formula & symmetry & functional & calculated minimum direct band gap (G0W0+SOC) [eV] & calculated G0W0+SOC direct–fundamental gap difference [eV] \\
\hline
RbInO2 & R-3m & G0W0@r2SCAN (with r2SCAN's spin-orbit coupling added) & 4.27 & 0.17 \\
ZnBaS$_2$ & Pnma & G0W0@r2SCAN (with r2SCAN's spin-orbit coupling added) & 3.43 & 0.00 \\
Al$_2$Zn$_3$S$_6$ & C2 & G0W0@r2SCAN (with r2SCAN's spin-orbit coupling added) & 4.31 & 0.00 \\
SnCaF$_4$ & P4/mmm & G0W0@r2SCAN (with r2SCAN's spin-orbit coupling added) & 6.53 & 0.68 \\
Be$_2$Ge$_2$AsP$_3$ & C2 & G0W0@r2SCAN (with r2SCAN's spin-orbit coupling added) & 1.98 & 0.32 \\
gurimite (V$_2$Ba$_3$O$_8$) & - & G0W0@r2SCAN (with r2SCAN's spin-orbit coupling added) & 6.34 & 0.20 \\
Mo$_2$Ba$_3$O$_9$ & R$\bar{3}$m & G0W0@r2SCAN (with r2SCAN's spin-orbit coupling added) & 3.62 & 0.00 \\
Ti$_4$BaO$_9$ & Pmmn & G0W0@r2SCAN (with r2SCAN's spin-orbit coupling added) & 4.90 & 0.22 \\